## AuAl2 [Fm-3m, #225], bound Cl–vacancy pair, with the vacancy on the Au site,, chlorine with 8 Al in its first coordination shell
DFT (r2SCAN) results
remark: not checked against measurements; it has a very soft mode at the vacancy, so its vibrations are rough
vacancy trapping energy of interstitial chlorine with zero-point correction (positive when trapping is favorable): 2.91 eV

## NiSi [Pnma, #62], bound Cl–vacancy pair, with the vacancy on the Si site,, chlorine with 6 Ni in its first coordination shell
r2SCAN+rVV10 on rescaled r2SCAN geometries results
remark: not checked against measurements; the small cell strains the interstitial, raising its energy
ZPE-uncorrected E_bind(Cl_i–vacancy) with attraction taken as positive: 4.07 eV
Eb(Cl–vacancy) for interstitial Cl (positive = bound, incl. r²SCAN ZPE): 4.06 eV